At the DFT-HSE06 level, a defect pair of a Ca dopant on a Ga site and a Fe dopant on a Ga site in GaN (charge -1, spin 5/2, about Cs symmetry, nucleus: Fe with 4 N at 1.89 to 2.00 Å, part of the defect and with the most spin) (remark: transition-metal guests' couplings missed their lab check; the orbital term is left out, and may be large) shows an A_iso(⁵⁷Fe) of -15.2 MHz and a ⁵⁷Fe dipolar hyperfine parameter A_dip (A∥ = A_iso + 2A_dip) of -0.30 MHz.